Calculated properties

[LAK on r²SCAN geometries] amorphous phase of In-Ga-Zn-O with 3:2:1 cation stoichiometry, O atom (bonded to 2 In and 1 Ga; 3.88 Å from the defect) at interstitial H (charge -1; as H on metal; nearest metals Ga at 1.7 Å, Zn at 1.7 Å, Ga at 2.4 Å, In at 2.9 Å and In at 2.9 Å) (remark: such values missed their lab check; a learned potential made the glass; usually not the lowest form at this charge; the sign means little, as η is near 1): quadrupole coupling C_Q of ¹⁷O = -3.45 MHz
[HSE06 on r²SCAN geometries] cubic gallium arsenide (F-43m), H_i at the Ga-terminated core of the Lomer dislocation, Burgers vector 1/2⟨110⟩, line along ⟨110⟩, glide plane (001), core structure: 5/7 ring, one defect per 16.0 Å of line (remark: not checked against measurements; the crystal between the cell's cores is strongly sheared): most stable charge state (at the core, Fermi level 47% of the way up the gap) = 1 e, most stable charge state (in the bulk, Fermi level 47% of the way up the gap) = 1 e, transition level above the bulk valence band (+1/-1, in the bulk) = 0.92 eV
[r²SCAN+rVV10] Mo(CO)6 on bare h-La2O3(0001), molecular adsorption, coverage 0.83 nm⁻² (remark: not checked against measurements; a bond of the surface opens): adsorption energy (negative if bound) = -1.13 eV
[PBEsol ΔSCF on r²SCAN+rVV10 geometries] AlN(10-10), with one F on each top Al and one H on each top N, Cl atom (bonded to Mo; accepting 2 H bonds from N; one of 2 alike) of intact adsorbed MoO2Cl2, adsorbate coverage of 1.08 per nm² (remark: its lab check passed, but had no case like this): core-level Cl 2p3/2 binding energy (from the vacuum level of the adsorbate-free surface, calibrated to one measured line) = 204.77 eV
[HSE06-D3(BJ)//r²SCAN+rVV10] hydroxylated anatase TiO2(001) surface with a terminal OH density of 4.7 nm⁻², reaction O-H* + O-Ti(C5Me5)(OMe)2* → (O)2Ti(C5Me5)(OMe)* + MeOH (later ligand exchange; following O-H* + Ti(C5Me5)(OMe)3 → O-Ti(C5Me5)(OMe)2* + MeOH; the grafted Ti is bonded to one O of the surface), A = 1.28 nm² per surface cell (remark: not checked against measurements): reaction energy (to the separated products) = 0.48 eV, reaction energy (to the separated products, at the best site found) = 0.33 eV, reaction energy (to the adsorbed products, before desorption) = 0.13 eV, desorption energy of the gaseous product = 0.35 eV
[HSE06-D3//r²SCAN+rVV10] SiH2Cl2* on m-ZrO2(001) fluorinated with 7.5 bridging F per nm², coverage 0.93 per nm², reacted: split into SiH2Cl (on O and Zr) and Cl (on Zr), 1 Si-Cl bond opened (remark: not checked against measurements; other products may be lower): reactive adsorption energy from the gas (negative if exothermic) = -1.91 eV
[optB88-vdW//rev-vdW-DF2] *Si2H6 + *F → *SiH3SiH2 + *HF over Si-terminated HfSi(210) (cell axes b < c < a) (remark: not checked against measurements; an adsorbate has partly split): reaction energy (each species adsorbed separately) = 1.29 eV
[harmonic transition-state theory on optB88-vdW//rev-vdW-DF2] reaction Pt(CH3)3(Cp)* → Pt(CH2)(CH3)2(Cp)* + H* on Si-terminated PtSi(011) (axes b < a < c) precovered with 5.7 I per nm², in-plane cell area 1.58 nm² (remark: the same calculation in rev-vdW-DF2 missed its lab check on clean surfaces' barriers; the surface itself rearranges; may be too fast, as any rise to the separated fragments isn't counted): log10 of the forward rate constant in s⁻¹ (200 °C) = -13.1, log10 of the forward rate constant in s⁻¹ (300 °C) = -8.9, log10 of the forward rate constant in s⁻¹ (400 °C) = -5.8